First-principles data

crystal & case & theory & remark & d(Cu–N_ring) [Å] & distance from Cu to the nearest coordinated water oxygen [Å] & longest Cu–O(aqua) distance [Å] \\
\hline
[Cu(C$_{2}$H$_{2}$N$_{3}$)(H$_{2}$O)$_{5}$]⁺ in aqueous solution & octahedral, doublet, ligand bound by 1 ring N; ligand, in any protonation state: 1,2,4-triazole & B3LYP-D4/C-PCM with no outer waters & - & 1.948 & 2.024 & 2.352 \\
[Cu(C$_{6}$H$_{5}$N$_{3}$)(H$_{2}$O)$_{5}$]²⁺(aq) & octahedral, doublet, ligand bound by 1 ring N, protonated at ring N; ligand, in any protonation state: benzotriazole & B3LYP-D4/C-PCM with no outer waters & a structure keeps a stray imaginary mode & 1.978 & 2.015 & 2.329 \\
[Cu(C$_{2}$H$_{2}$N$_{3}$)(H$_{2}$O)$_{4}$]⁺ in aqueous solution & square pyramidal, doublet, ligand bound by 1 ring N; ligand, in any protonation state: 1,2,3-triazole & B3LYP-D4/C-PCM with no outer waters & - & 1.937 & 2.004 & 2.261 \\